Simulation summary

Crystal	Space group	System	Functional	Remark	Result
BaSbAuTe3	P21/m	-	r2SCAN	-	volume 33.8 Å3/atom
ZrVI₆	P-31m, trigonal	at 4 GPa	PET-OMat-S+D3(BJ) (machine-learned potential)	not the ground state; without LO-TO splitting	highest-frequency Γ mode without LO–TO splitting 238 1/cm
ZrSnPtS₆	P3m1, trigonal	+1.5% [11-20]/[1-100] shear strain	HSE06+D3(BJ)	without LO-TO splitting	highest-frequency Γ mode without LO–TO splitting 384 1/cm
BiSCl	P21/m	-	HSE06+D3	-	frequency of the lowest Γ-point optical mode (negative values denote imaginary frequencies) 37.44 1/cm
Cu₂InGaSe₄	I-4, tetragonal	+1% uniaxial deformation along [110]	r2SCAN	-	ΔE vs. the undeformed cell 0.538 meV/atom; σ_uniaxial (tensile > 0) 0.739 GPa
La₂GaAl₂Sn	Amm2, orthorhombic	-	r2SCAN	-	length of lattice vector a 8.982 Å; b lattice parameter 4.458 Å; cell parameter along the c axis 7.736 Å; mass density 5.577 g/cm^3; average nearest-neighbor distance ⟨d_NN⟩ 2.842 Å; average distance from Sn to its 3 nearest neighbors 2.576 Å
LiZrPtIn	F-43m, cubic	(001) in-plane biaxial strain of +1%	WC	-	calculated min. direct gap 1.522 eV
InGa₅P₃As₃	P3m1, trigonal	-	PBEsol	doubtful: the gap is so narrow that the bands may be inverted	effective mass of electrons 0.10 m0
PdAl₆Ge₂	P-62m, hexagonal	-	OFR2	-	N(E) within ~0.2 eV of E_F 0.301 states/eV per atom
VTi₂Se₆	R-3, rhombohedral	using the SnTi₂Se₆ cell parameters	rVV10	-	N(E) within ~0.2 eV of E_F 0.651 states/eV per atom; DOS spin polarization near E_F 79.22 %; maximum site-projected spin moment 1.397 Bohr magnetons
CdMg₃STe₃	R3m, rhombohedral	-	PBEsol	without LO-TO splitting	highest-frequency Γ mode without LO–TO splitting 300 1/cm
BaLaS₂F	P4/nmm, tetragonal	-	r2SCAN	-	formation enthalpy -2.96 eV per atom
MgInAlSe4	I-4	+0.5% biaxial strain in the (110) plane	r2SCAN	-	cell parameter along the c axis 11.00 Å; mass density 4.135 g/cm^3; average nearest-neighbor distance ⟨d_NN⟩ 2.455 Å; shortest In–neighbor distance in the first coordination shell 2.603 Å; longest In–X distance (X = first-shell neighbor) 2.607 Å; out-of-plane strain normal to (110) -0.368 %
L21-TiNi₂Al	-	-	r2SCAN	-	volume 12.5 Å3/atom
MgCdZn₂Se₄	I-42m, tetragonal	-	PBEsol	doubtful	static dielectric constant 9.7
CrRh₂	Immm, orthorhombic	-	PBEsol	not the ground state; doubtful	N(E) within ~0.2 eV of E_F 1.260 states/eV per atom; mean magnitude of the group velocity on the Fermi surface 3.317 10⁵ m/s; polycrystalline shear modulus in the Voigt-Reuss-Hill approximation 138.6 GPa; Hill Young's modulus E_H 358.7 GPa; isotropic Poisson ratio (VRH) 0.294; polycrystalline P-wave velocity 6.534 km s⁻¹
CsRbPdS₂	Imm2, orthorhombic	-	HSEsol	-	calculated bandgap energy 2.20 eV
CaAuMgSi₂	I-4m2, tetragonal	-	r2SCAN	-	N(E) within ~0.2 eV of E_F 0.197 states/eV per atom
Pd₅Ag₃	Cmmm, orthorhombic	ε = +1.6% along [010], all other strain components zero	PBEsol	-	calculated bandgap energy 0.00 eV
TiAgZnSn	P4mm, tetragonal	-	optB86b-vdW	-	formation enthalpy -0.10 eV per atom
Zr₄Mo₄Al₃Ga	Amm2, orthorhombic	(001) in-plane biaxial strain of +2.4%	r2SCAN+SOC	-	N(E) within ~0.4 eV of E_F 0.523 states/eV per atom; average in-plane normal stress (+ tensile, − compressive) 6.739 GPa
NbVRh₂Pt₂Zn₂	C222, orthorhombic	-	PBEsol	doubtful: it relaxed to a cell whose proportions differ from the given one's by over 8%	total magnetic moment per atom 0.06 μB/atom
Ga	R-3m, rhombohedral	at 2 GPa	r2SCAN	doubtful: two programs disagree under PBEsol	cell parameter along the c axis 18.19 Å
BaAl₂S₂Se₂	Cccm, orthorhombic	-	PBEsol	-	volume 26.5 Å3/atom